Computed values

cubic MnNbO3 (space group Im-3, no. 204), double counting: following, kelvin: 600 | PBEsol+DMFT at 600 K | DMFT average long-lived local moment per Mn atom: 4.8 μ_B
BeMnSiO4 (space group I-4), double counting: following, kelvin: 600 | PBEsol+DMFT at 600 K | DMFT average long-lived local moment per Mn atom: 4.9 μ_B